Computed values

Within DFT (r2SCAN), Sr2Sb2O2S3 (No. 12) is found to have a lattice constant a of 13.00 Å, a lattice constant b of 3.905 Å, a lattice constant c of 9.479 Å, a density of 4.585 g/cm³, a mean distance to the nearest neighbour of 2.326 Å and a β of the conventional cell of 124.6 °. Ta2VMnCo2 (No. 12) was studied in DFT-PBEsol, where its calculated band gap equals 0.00 eV. In2Ga2AlP5 (I-4m2) was studied in hybrid DFT (HSE06), where its calculated smallest direct gap equals 2.231 eV. AlSiCN (No. 156) was studied in DFT-PBEsol, where its energy of formation equals -0.86 eV/atom.